Computed values

## Ti2AlRbO6 (No. 63)
r2SCAN+rVV10 results
magnetic moment: 0.0 μ_B/atom

## Al8YLi4 (No. 139)
GGA-PBE results
magnetic moment: 0.0 μ_B/atom

## KBF2O2H2 (No. 9)
r2SCAN+rVV10 results
magnetic moment: 0.0 μ_B/atom

## BaP2O6 (No. 7)
r²SCAN results
magnetic moment: 0.0 μ_B/atom

## rock salt TmAs (No. 225)
GGA-PBE results
remark: 4f moments left out
magnetic moment: 0.0 μ_B/atom

## Ni2LaLi4N3 (No. 166)
r²SCAN results
magnetic moment: 0.0 μ_B/atom

## NiNb4C2S4 (P2/m)
r²SCAN results
magnetic moment: 0.0 μ_B/atom

## MoCr2RbO8 (No. 156)
r²SCAN results
magnetic moment: 0.0 μ_B/atom

## IrCd2K3O6 (No. 12)
r²SCAN results
remark: the magnetic order is undecided
magnetic moment: 0.0 μ_B/atom

## TcVAcSrO6 (No. 11)
r²SCAN results
magnetic moment: 0.1 μ_B/atom

## ReF4 (Cmce)
r²SCAN results
magnetic moment: 0.0 μ_B/atom

## Rb2CuFeCl6 (Fm-3m)
r2SCAN+rVV10 results
magnetic moment: 0.0 μ_B/atom

## MgLu3C (No. 221)
r²SCAN results
magnetic moment: 0.2 μ_B/atom

## CdI2-type HfSe2
r2SCAN+D3 results
magnetic moment: 0.0 μ_B/atom

## AgGaGeTe4 (I-4)
HSE06+D3 results
magnetic moment: 0.0 μ_B/atom

## PbGaLi5 (No. 160)
r²SCAN results
magnetic moment: 0.0 μ_B/atom

## Bi4Al3I13 (Cm)
r2SCAN+D4 results
magnetic moment: 0.0 μ_B/atom

## Mn4CuAl3 (I4/mmm)
r²SCAN results
magnetic moment: 1.5 μ_B/atom

## HfNi3Au2 (Pmn21)
r²SCAN results
magnetic moment: 0.0 μ_B/atom

## WLiS2 (No. 2)
r²SCAN results
magnetic moment: 0.0 μ_B/atom

## Rh6Si2B (P-62m)
r²SCAN results
magnetic moment: 0.0 μ_B/atom

## GaCa3Na3P4 (No. 186)
r²SCAN results
magnetic moment: 0.0 μ_B/atom

## LiN (Immm)
r²SCAN results
magnetic moment: 0.0 μ_B/atom

## CuAgCs2O2 (No. 58)
r²SCAN results
magnetic moment: 0.0 μ_B/atom

## C14 Os2Y (No. 194)
GGA-PBE results
magnetic moment: 0.0 μ_B/atom

## AlMnBeO4 (No. 74)
r2SCAN+U results
magnetic moment: 0.0 μ_B/atom

## Fe2SnBr8 (C2/m)
r2SCAN+U+rVV10 results
magnetic moment: 0.0 μ_B/atom

## InRbTe2 (No. 15)
GGA-PBE results
magnetic moment: 0.0 μ_B/atom

## Fe3Rh (Fm-3m)
GGA-PBE results
magnetic moment: 2.3 μ_B/atom
expt.: Fe0.75Rh0.25 (alloy): saturation moment per atom 2.39 μB (0 K)

## OsTaB (No. 62)
GGA-PBE results
magnetic moment: 0.0 μ_B/atom

## I2O5 (No. 2)
r2SCAN+D3 results
magnetic moment: 0.0 μ_B/atom

## SnTiF8 (No. 31)
r2SCAN+rVV10 results
magnetic moment: 0.0 μ_B/atom